First-principles data

Task: estimate the DFT (r2SCAN) result for the (001) surface plane of tetragonal Mg1 Ni2 O4 (I4$_1$/a, no. 88) (terminated by 2 O over 2 Ni, from the bulk band edges).
Answer: ionization potential 6.0 eV

Task: estimate the DFT (r2SCAN) result for the (100) surface plane of monoclinic K2 Mn3 S4 (P2/c, no. 13) (terminated by a half-occupied layer of K over 2 S, from the bulk band edges).
Answer: ionization potential 2.3 eV

Q: What does DFT (r2SCAN) give for the (001) surface plane of monoclinic Cu2 Hg1 S2 Se2 Si1 (C2, no. 5) (terminated by a half-occupied layer of Hg over Se, from the bulk band edges)?
A: The ionization potential is 4.9 eV.

Task: estimate the DFT (r2SCAN) result for the (100) surface plane of orthorhombic Ga2 S5 Sr2 (Pbca, no. 61) (terminated by a half-occupied layer of Sr$_2$S$_2$ over Ga, S, S, Ga, S, Sr$_2$S$_2$, S, Ga, S, S, Ga, Sr$_2$S$_2$ and Ga, from the bulk band edges).
Answer: ionization potential 4.9 eV

Q: What does hybrid DFT (HSE06) give for the (21-32) surface plane of trigonal Ca2 Mg1 O3 (P-3m1, no. 164) (terminated by Ca2 Mg1 O3 over Ca2 Mg1 O3, from the bulk band edges)?
A: The ionization potential is 5.2 eV.

Q: What does DFT (r2SCAN) give for the (112) surface plane of tetragonal Ge1 O8 Zr3 (I-42m, no. 121) (terminated by O over O and 2 O, from the bulk band edges)?
A: The ionization potential is 7.5 eV.

Q: What does DFT (r2SCAN) give for the (11-20) surface plane of trigonal Al1 Ge1 P1 (P3m1, no. 156) (terminated by Al1 Ge1 P1 over Al1 Ge1 P1, from the bulk band edges)?
A: The ionization potential is 5.0 eV.

Task: estimate the r²SCAN+rVV10 result for the (0001) surface plane of rhombohedral P2 Se6 Zr1 (R3, no. 146) (terminated by 3 Se over P, from the bulk band edges).
Answer: ionization potential 6.3 eV

Task: estimate the r²SCAN+rVV10 result for the (100) surface plane of orthorhombic Ba2 Fe1 S5 Sb1 (Pnma, no. 62) (terminated by S over Sb, from the bulk band edges).
Answer: ionization potential 5.8 eV

Task: estimate the hybrid DFT (HSE06) result for the (10-11) surface plane of trigonal F6 Ni1 Sr1 Zn1 (P-31c, no. 163) (terminated by F over F and Zn, from the bulk band edges).
Answer: ionization potential 8.1 eV

Task: estimate the r²SCAN+rVV10 result for the (10-11) surface plane of trigonal S1 Se2 Sr3 (P-3m1, no. 164) (terminated by a half-occupied layer of Sr over Se, Sr and S, from the bulk band edges).
Answer: ionization potential 4.4 eV

Q: What does hybrid DFT (HSE06) give for the (001) surface of BaY2CuO5 (Pnma) (ending in Cu over 2 O, from the bulk band edges)?
A: The ionization potential is 5.2 eV.